First-principles data

[DFT-PBEsol] ZrFeCo4 (F-43m, No. 216): formation energy per atom = -0.18 eV atom⁻¹